KHg2InSe4 (I222)
functional: r²SCAN
volume per atom: 31.5 Å3/atom

Bi$_2$TlIn (I$\bar{4}$2d)
functional: r²SCAN+SOC
volume per atom: 40.5 Å3/atom

Au2TiAl (Fm-3m)
functional: GGA-PBEsol
volume per atom: 16.2 Å3/atom

SrBaKRbI$_6$ (R3)
functional: GGA-PBEsol
volume per atom: 49.6 Å3/atom